Computed values

| Crystal | Case | Functional | Remark | Result |
|---|---|---|---|---|
| isolated neutral Ne–Ir diatomic system | lowest-lying state found, central collision (b = 0), energy in the centre-of-mass frame | scalar-relativistic Hartree-Fock | not checked against measurements; lacks spin-orbit coupling, which matters here | distance of closest approach (at 1 eV) 2.224 Å; distance of closest approach (at 3 eV) 1.841 Å; distance of closest approach (at 10 eV) 1.497 Å; distance of closest approach (at 30 eV) 1.237 Å; distance of closest approach (at 100 eV) 0.968 Å |
| an isolated pair of neutral H and I atoms | lowest electronic state found, head-on collision, by centre-of-mass energy | scalar-relativistic MP2 | not checked against measurements | distance of closest approach (at 1 eV) 1.151 Å; distance of closest approach (at 3 eV) 1.091 Å; distance of closest approach (at 10 eV) 0.960 Å; distance of closest approach (at 30 eV) 0.778 Å; distance of closest approach (at 100 eV) 0.543 Å; distance of closest approach (at 300 eV) 0.3613 Å |
| isolated neutral Mn–Rh diatomic system | lowest-lying state found, central collision (b = 0), energy in the centre-of-mass frame | scalar-relativistic ωB97M-V | not checked against measurements | distance of closest approach (at 1 eV) 1.755 Å; distance of closest approach (at 3 eV) 1.643 Å; distance of closest approach (at 10 eV) 1.458 Å; distance of closest approach (at 30 eV) 1.246 Å; distance of closest approach (at 100 eV) 1.014 Å; distance of closest approach (at 300 eV) 0.803 Å |
| isolated neutral F–La diatomic system | lowest-lying state found, central collision (b = 0), energy in the centre-of-mass frame | scalar-relativistic ωB97M-V | not checked against measurements | distance of closest approach (at 1000 eV) 0.4915 Å |
| isolated neutral Y–W diatomic system | lowest-lying state found, central collision (b = 0), energy in the centre-of-mass frame | scalar-relativistic Hartree-Fock | not checked against measurements; lacks spin-orbit coupling, which matters here | distance of closest approach (at 3 eV) 2.068 Å; distance of closest approach (at 10 eV) 1.719 Å; distance of closest approach (at 30 eV) 1.465 Å; distance of closest approach (at 100 eV) 1.185 Å |
| isolated neutral Xe–Re diatomic system | lowest-lying state found, central collision (b = 0), energy in the centre-of-mass frame | scalar-relativistic ωB97M-V | not checked against measurements; lacks spin-orbit coupling, which matters here | distance of closest approach (at 1 eV) 2.665 Å; distance of closest approach (at 3 eV) 2.264 Å; distance of closest approach (at 10 eV) 1.897 Å; distance of closest approach (at 30 eV) 1.600 Å; distance of closest approach (at 100 eV) 1.291 Å |
| isolated neutral Sn–Ta diatomic system | lowest-lying state found, central collision (b = 0), energy in the centre-of-mass frame | scalar-relativistic PBE0 | not checked against measurements; lacks spin-orbit coupling, which matters here | distance of closest approach (at 1 eV) 2.061 Å; distance of closest approach (at 3 eV) 1.963 Å; distance of closest approach (at 10 eV) 1.770 Å; distance of closest approach (at 30 eV) 1.527 Å; distance of closest approach (at 100 eV) 1.240 Å |
| isolated neutral Be–Br diatomic system | lowest-lying state found, central collision (b = 0), energy in the centre-of-mass frame | scalar-relativistic LDA | not checked against measurements | distance of closest approach (at 1000 eV) 0.3254 Å; distance of closest approach (at 3000 eV) 0.1928 Å |
| an isolated pair of neutral Li and Br atoms | lowest electronic state found, head-on collision, by centre-of-mass energy | scalar-relativistic PBE0 | not checked against measurements | distance of closest approach (at 1000 eV) 0.2848 Å; distance of closest approach (at 3000 eV) 0.1678 Å |
| isolated neutral Te–Ba diatomic system | lowest-lying state found, central collision (b = 0), energy in the centre-of-mass frame | scalar-relativistic CCSD(T) | not checked against measurements | distance of closest approach (at 1 eV) 2.274 Å; distance of closest approach (at 3 eV) 2.178 Å; distance of closest approach (at 10 eV) 1.973 Å; distance of closest approach (at 30 eV) 1.688 Å; distance of closest approach (at 100 eV) 1.338 Å; distance of closest approach (at 300 eV) 1.033 Å |
| an isolated pair of neutral As and Rh atoms | lowest electronic state found, head-on collision, by centre-of-mass energy | scalar-relativistic LDA | not checked against measurements | distance of closest approach (at 1 eV) 1.643 Å; distance of closest approach (at 3 eV) 1.596 Å; distance of closest approach (at 10 eV) 1.485 Å; distance of closest approach (at 30 eV) 1.322 Å; distance of closest approach (at 100 eV) 1.097 Å; distance of closest approach (at 300 eV) 0.869 Å |
| isolated neutral Ne–Zr diatomic system | lowest-lying state found, central collision (b = 0), energy in the centre-of-mass frame | scalar-relativistic ωB97M-V | not checked against measurements | distance of closest approach (at 1000 eV) 0.4674 Å; distance of closest approach (at 3000 eV) 0.3052 Å |
| isolated neutral Sr–Au diatomic system | lowest-lying state found, central collision (b = 0), energy in the centre-of-mass frame | scalar-relativistic Hartree-Fock | not checked against measurements | distance of closest approach (at 1 eV) 2.227 Å; distance of closest approach (at 3 eV) 2.062 Å; distance of closest approach (at 10 eV) 1.782 Å; distance of closest approach (at 30 eV) 1.503 Å; distance of closest approach (at 100 eV) 1.209 Å; distance of closest approach (at 300 eV) 0.964 Å |
| an isolated pair of neutral H and Si atoms | lowest electronic state found, head-on collision, by centre-of-mass energy | scalar-relativistic r2SCAN | not checked against measurements | distance of closest approach (at 1000 eV) 0.1094 Å |
| isolated neutral S–Cr diatomic system | lowest-lying state found, central collision (b = 0), energy in the centre-of-mass frame | scalar-relativistic r2SCAN | not checked against measurements | distance of closest approach (at 1000 eV) 0.4631 Å; distance of closest approach (at 3000 eV) 0.305 Å |
| an isolated pair of neutral F and Ta atoms | lowest electronic state found, head-on collision, by centre-of-mass energy | scalar-relativistic ωB97M-V | not checked against measurements; lacks spin-orbit coupling, which matters here | distance of closest approach (at 1 eV) 1.382 Å; distance of closest approach (at 3 eV) 1.345 Å; distance of closest approach (at 10 eV) 1.251 Å; distance of closest approach (at 30 eV) 1.102 Å; distance of closest approach (at 100 eV) 0.889 Å |
| isolated neutral Mn–Xe diatomic system | lowest-lying state found, central collision (b = 0), energy in the centre-of-mass frame | scalar-relativistic CCSD(T) | not checked against measurements | distance of closest approach (at 1000 eV) 0.621 Å |
| isolated neutral Cu–Os diatomic system | lowest-lying state found, central collision (b = 0), energy in the centre-of-mass frame | scalar-relativistic ωB97M-V | not checked against measurements; lacks spin-orbit coupling, which matters here | distance of closest approach (at 1 eV) 1.879 Å; distance of closest approach (at 3 eV) 1.768 Å; distance of closest approach (at 10 eV) 1.570 Å; distance of closest approach (at 30 eV) 1.339 Å; distance of closest approach (at 100 eV) 1.086 Å |
| isolated neutral V–Mn diatomic system | lowest-lying state found, central collision (b = 0), energy in the centre-of-mass frame | scalar-relativistic LDA | not checked against measurements | distance of closest approach (at 1 eV) 1.284 Å; distance of closest approach (at 3 eV) 1.252 Å; distance of closest approach (at 10 eV) 1.173 Å; distance of closest approach (at 30 eV) 1.049 Å; distance of closest approach (at 100 eV) 0.862 Å; distance of closest approach (at 300 eV) 0.683 Å |
| isolated neutral Co–Tl diatomic system | lowest-lying state found, central collision (b = 0), energy in the centre-of-mass frame | scalar-relativistic PBE0 | not checked against measurements; lacks spin-orbit coupling, which matters here | distance of closest approach (at 1 eV) 2.002 Å; distance of closest approach (at 3 eV) 1.878 Å; distance of closest approach (at 10 eV) 1.662 Å; distance of closest approach (at 30 eV) 1.421 Å; distance of closest approach (at 100 eV) 1.140 Å |
| an isolated pair of neutral Si and Br atoms | lowest electronic state found, head-on collision, by centre-of-mass energy | scalar-relativistic Hartree-Fock | not checked against measurements | distance of closest approach (at 1000 eV) 0.502 Å; distance of closest approach (at 3000 eV) 0.3285 Å |
| isolated neutral Ar–Rb diatomic system | lowest-lying state found, central collision (b = 0), energy in the centre-of-mass frame | scalar-relativistic ωB97M-V | not checked against measurements | distance of closest approach (at 1 eV) 2.509 Å; distance of closest approach (at 3 eV) 2.190 Å; distance of closest approach (at 10 eV) 1.826 Å; distance of closest approach (at 30 eV) 1.473 Å; distance of closest approach (at 100 eV) 1.093 Å; distance of closest approach (at 300 eV) 0.805 Å |
| an isolated pair of neutral Cd and Re atoms | lowest electronic state found, head-on collision, by centre-of-mass energy | scalar-relativistic PBE0 | not checked against measurements; lacks spin-orbit coupling, which matters here | distance of closest approach (at 1 eV) 2.366 Å; distance of closest approach (at 3 eV) 2.115 Å; distance of closest approach (at 10 eV) 1.817 Å; distance of closest approach (at 30 eV) 1.534 Å; distance of closest approach (at 100 eV) 1.226 Å |
| isolated neutral Kr–In diatomic system | lowest-lying state found, central collision (b = 0), energy in the centre-of-mass frame | scalar-relativistic ωB97M-V | not checked against measurements | distance of closest approach (at 1000 eV) 0.676 Å; distance of closest approach (at 3000 eV) 0.476 Å |
| an isolated pair of neutral Ne and Lu atoms | lowest electronic state found, head-on collision, by centre-of-mass energy | scalar-relativistic MP2 | not checked against measurements | distance of closest approach (at 3000 eV) 0.3461 Å |
| an isolated pair of neutral F and Sc atoms | lowest electronic state found, head-on collision, by centre-of-mass energy | scalar-relativistic CCSD(T) | not checked against measurements | distance of closest approach (at 1 eV) 1.315 Å; distance of closest approach (at 3 eV) 1.273 Å; distance of closest approach (at 10 eV) 1.166 Å; distance of closest approach (at 30 eV) 0.991 Å; distance of closest approach (at 100 eV) 0.761 Å; distance of closest approach (at 300 eV) 0.573 Å |
| an isolated pair of neutral Mg and Y atoms | lowest electronic state found, head-on collision, by centre-of-mass energy | scalar-relativistic LDA | not checked against measurements | distance of closest approach (at 1000 eV) 0.4942 Å; distance of closest approach (at 3000 eV) 0.3226 Å |
| isolated neutral K–Ni diatomic system | lowest-lying state found, central collision (b = 0), energy in the centre-of-mass frame | scalar-relativistic MP2 | not checked against measurements | distance of closest approach (at 30 eV) 1.147 Å; distance of closest approach (at 100 eV) 0.903 Å; distance of closest approach (at 300 eV) 0.696 Å; distance of closest approach (at 1000 eV) 0.502 Å; distance of closest approach (at 3000 eV) 0.3349 Å |
| isolated neutral O–Ni diatomic system | lowest-lying state found, central collision (b = 0), energy in the centre-of-mass frame | scalar-relativistic Hartree-Fock | not checked against measurements | distance of closest approach (at 3 eV) 1.393 Å; distance of closest approach (at 10 eV) 1.190 Å; distance of closest approach (at 30 eV) 0.982 Å; distance of closest approach (at 100 eV) 0.742 Å; distance of closest approach (at 300 eV) 0.553 Å; distance of closest approach (at 1000 eV) 0.3831 Å |
| isolated neutral Au–Pb diatomic system | lowest-lying state found, central collision (b = 0), energy in the centre-of-mass frame | scalar-relativistic ωB97M-V | not checked against measurements; lacks spin-orbit coupling, which matters here | distance of closest approach (at 1 eV) 2.069 Å; distance of closest approach (at 3 eV) 1.980 Å; distance of closest approach (at 10 eV) 1.809 Å; distance of closest approach (at 30 eV) 1.595 Å; distance of closest approach (at 100 eV) 1.324 Å |
| isolated neutral C–Xe diatomic system | lowest-lying state found, central collision (b = 0), energy in the centre-of-mass frame | scalar-relativistic r2SCAN | not checked against measurements | distance of closest approach (at 1 eV) 1.871 Å; distance of closest approach (at 3 eV) 1.684 Å; distance of closest approach (at 10 eV) 1.440 Å; distance of closest approach (at 30 eV) 1.200 Å; distance of closest approach (at 100 eV) 0.919 Å; distance of closest approach (at 300 eV) 0.662 Å |
| isolated neutral Rh–Ag diatomic system | lowest-lying state found, central collision (b = 0), energy in the centre-of-mass frame | scalar-relativistic MP2 | not checked against measurements | distance of closest approach (at 1000 eV) 0.699 Å; distance of closest approach (at 3000 eV) 0.502 Å |